Computed values

According to PBEsol on HSE06 geometries, a pair made of a Sc-for-Ga substitution and a native N interstitial ($\mathrm{Sc_{Ga}}$–$\mathrm{N_{i}}$) in wurtzite GaN (charge +1, spin 1, about Cs symmetry, nucleus: Sc with 6 N at 2.03 to 2.64 Å, part of the defect, 2.12 Å from the atom with the most spin) (remark: not checked against measurements) has an eQV_zz/h at the ⁴⁵Sc nucleus of -41.6 MHz.